formula  space group  system  method  remark  result
Lu2Pt3Pd3  Pmmm  -  DFT-PBEsol  -  optical reflectivity at a wavelength of 589 nm 51.65 %; real part of the complex refractive index at 589 nm 5.052; extinction coefficient k at 589 nm 2.274; extinction coefficient k at 193 nm 2.005
C7H5IO2  P2_1  pressure: 1.5 GPa  r²SCAN+D3(BJ)  doubtful  directionally averaged hole effective mass (harmonic mean) 1.446 m_0
Ba-Pt-Ni compound Ba2PtNi3  R-3m  -  DFT-r2SCAN  -  lattice parameter a 5.450 Å; lattice parameter c 13.11 Å; density ρ 9.541 g cm⁻³; average nearest-neighbor distance 2.842 Å; minimum first-shell coordination distance d_min of Ba 3.143 Å; maximum first-shell Ba–neighbour separation r_max 3.324 Å
magnesium lead tin selenide (MgPb2Sn2Se5)  R3m  -  PET-OMAD-S (machine-learned potential)  -  lowest zone-center optical phonon frequency (negative if imaginary) 34.44 cm-1
Fe3PtNi4  C2/m  -  DFT-HSE06  -  total magnetic moment per atom 1.6 μ_B/atom
C8H6Br2N2  Pca2_1  -  HSE06+D3  -  electron band mass 1.78 m_0
H16 Na2 O12 S1  P-1  +0.75% (001) biaxial strain  vdW-DF-C09  -  electron band mass 0.53 m_0
Ca-Sn-Bi compound CaSn2Bi2  R-3m  -3% (10-10) biaxial strain  DFT-PBEsol  -  DOS within ~0.2 eV of E_F 0.099 states/eV per atom; strain energy per atom 11.69 meV atom⁻¹; average in-plane stress (tensile positive) -2.070 GPa
cobalt platinum nickel silicide (CoPtNi2Si4)  I4mm  +2.4% (001) biaxial strain  DFT-r2SCAN  -  computed band gap E_g 0.0 eV
SO2 (sulphur dioxide)  Aea2  pressure: 1 GPa  PBEsol+D3  -  directionally averaged hole effective mass (harmonic mean) 1.496 m_0
sodium iron phosphide (NaFeP)  P4/nmm  pressure: 4.5 GPa  DFT (LDA)  -  DOS within ~0.2 eV of E_F 0.416 states/eV per atom
LiAlSe2 (lithium aluminum selenide)  I4/mcm  -  PBEsol+D3(BJ)  doubtful: it includes the strain energy of another functional's geometry  formation enthalpy -0.9 eV/atom
MgIn2O4 (magnesium indium oxide)  Cmce  -  DFT-r2SCAN  -  directionally averaged hole effective mass (harmonic mean) 0.691 m_0
Ca2Ni4AgBi3  P-4m2  -  DFT-HSE06  -  formation enthalpy -0.3 eV/atom
Nb-Ti-Ta compound Nb2TiTa5  Imm2  -  MACE-MPA-0 (machine-learned potential)  -  average volume per atom 18 A^3/atom
lead cadmium selenide (PbCdSe2)  P4/mmm  -  PET-OMat-S (machine-learned potential)  without LO-TO splitting  highest-frequency Γ mode without LO–TO splitting 110 cm-1
Nb-Pb compound Nb5Pb  Cmmm  -  DFT-PBEsol  -  DOS within ~0.2 eV of E_F 0.850 states/eV per atom
zinc actinium oxide (ZnAc2O4)  I4/mmm  +0.5% (001) biaxial strain  AK13  -  electron band mass 0.62 m_0
ytterbium palladium platinum antimonide (Yb2PdPtSb2)  P-4m2  -  mBEEF  -  DOS within ~0.2 eV of E_F 0.630 states/eV per atom
C2 Cr3 N4 Ta3  P3m1  -  HSE12s  -  highest spin magnetic moment among all atomic sites 2.737 μ_B
rhombohedral barium bismuthate  -  applied [0001]–[11-20] shear of +3.6%  DFT-PBEsol  -  DOS within ~0.2 eV of E_F 0.043 states/eV per atom; σ_shear 1.263 GPa
palladium gold telluride (Pd2AuTe6)  P-31m  -  PBEsol+DMFT  -  largest lasting magnetic moment of any d shell in the paramagnetic regime 0.035 μ_B; largest instantaneous d-electron local moment 0.811 μ_B; mass enhancement factor 1.015
scandium chromium oxide (ScCrO4)  I4_1/amd  AFM, alternating (001) planes  DFT-r2SCAN  -  average volume per atom 12 A^3/atom
Ba2La2O5  P21/c  -  HLE17  -  median optical transition energy 8.389 eV